Computed values

PBEsol gives Ir3Al3Si [R-3m] (remark: without LO-TO splitting) a highest optical phonon frequency at Γ of 394 cm-1.